DFT results

ZrWMo2S8 (P3m1), Bi substituting for Zr, 1 in 4 by rVV10 -> near-Fermi-level density of states (DOS, window half-width ≈ 0.4 eV) 0.150 states/eV per atom
TaMo3S7Se (P3m1, no. 156), substitutional As on the Se site, 1 in 4 by r2SCAN+D3(BJ)+SOC -> near-Fermi-level density of states (DOS, window half-width ≈ 0.4 eV) 0.285 states/eV per atom
CuCdHgAlSe4 (I-4, no. 82) by r2SCAN -> Debye temperature from elastic wave velocities 215.8 K
(001)-oriented Mg2PdSn2 surface (I41/amd, no. 141), 19.6 Å film by N12 -> surface energy 0.80 J/m2